crystal	symmetry	system	theory	remark	result
ordered Cd0.2Mg0.8S0.2Se0.8	I-4m2, No. 119	-	GW (G₀W₀@HSE06)	-	calculated band gap E_g 3.78 eV
TlCaSbBr2Cl4	C2, No. 5	-1.5% strain applied along the [001] axis	DD-r²SCANH	-	calculated band gap E_g 4.69 eV
CrB-type nickel monoboride	-	-	HSE	-	lowest zone-center optical phonon frequency (negative if imaginary) 200.5 cm⁻¹
CaSbO2Cl	P21/m, No. 11	-	SevenNet-0 (machine-learned potential)	without LO-TO splitting	highest Γ-point phonon frequency 587 cm⁻¹
InAl3P3Bi	P3m1	at 4.5 GPa	HSEsol	without LO-TO splitting	highest Γ-point phonon frequency 480 cm⁻¹
ZnPb3S2Se2	R3m, No. 160	keeping the Pb3CdS2Se2 lattice	HSE	-	calculated direct band gap 1.006 eV
divanadium hydride	C222, No. 21	-	SOGGA	-	Poisson's ratio (Voigt–Reuss–Hill average) 0.402; polycrystalline longitudinal elastic wave velocity v_l 6.587 km/s; v_t (polycrystal) 2.667 km/s; Debye temperature from elastic constants 425.2 K
AlBNP	Pmc21, No. 26	-	PET-OMat-S+D3(BJ) (machine-learned potential)	-	average κ_L at room temperature 69.23 W m⁻¹ K⁻¹; orientation-averaged phonon thermal conductivity at room temperature for isotopically pure material 70.05 W m⁻¹ K⁻¹
Ba2Ga3Si	P6/mmm	-	PET-OMat-S (machine-learned potential)	-	bulk modulus 39 GPa
ZnZr2N	P63/mmc, No. 194	-	GGA-PBEsol	-	volume per atom 15.9 Å³/atom
Al2PAs	R3m	-	PET-MAD-S 1.6+D3(BJ) (machine-learned potential)	-	volume per atom 21.4 Å³/atom
ordered Ta2.5Nb1.5Au	Amm2, No. 38	-	r²SCAN+SOC	-	electronic DOS in a window of about ±0.4 eV centered on the Fermi energy 0.930 states/eV per atom